Computed values

crystal & space group & case & method & result \\
\hline
Cs₃H₂F & I4/mmm & (100) surface plane, 10.8-Å-thick slab & DFT (PBEsol) & surface energy 0.2 J/m^2 \\
NbVMo₈Si₆ & C2 & neutral Si-site vacancy (v_Si) (next to 8 Mo, 1 Nb and 1 V), 32-site supercell & TM & density of states N(E) averaged over approximately E_F ± 0.4 eV 0.660 states/eV per atom \\
WRu4Al3 & I4/mmm & (100) surface, 8.5 Å film & PBEsol+DMFT & largest lasting magnetic moment of any d shell in the paramagnetic regime 0.117 Bohr magnetons; largest instantaneous d-shell magnetic moment 1.479 Bohr magnetons; quasiparticle mass enhancement 1/Z 1.117 \\
Cd₉Se₃Te₅S & P3 & dopants far apart & DFT (PBEsol) & computed width of the largest electronic gap close to E_F 0.282 eV; computed HOMO-LUMO energy gap ΔE_HL 0.282 eV \\
Fe₂ZnAl & P4/mmm & Ga replacing Al (Ga_Al), sublattice concentration 1/8 & hybrid DFT (HSE06) & density of states N(E) averaged over approximately E_F ± 0.4 eV 0.323 states/eV per atom; near-E_F spin polarization -33.33 %; total magnetic moment per cell 44.04 Bohr magnetons; largest on-site spin moment 3.001 Bohr magnetons \\
Zn₃TlInSe₆ & R3 & - & DFT (r2SCAN) & atomic volume 26 Å³/atom \\
Ir2Rh & - & (001) film, about 11 Å thick, with Au for the outermost Rh & rev-vdW-DF2 & density of states N(E) averaged over approximately E_F ± 0.2 eV 1.215 states/eV per atom \\
LaHBr₂ & P6₃/mmc & freestanding sheet, thickness 1 layer & vdW-DF2 & EA 4.0 eV \\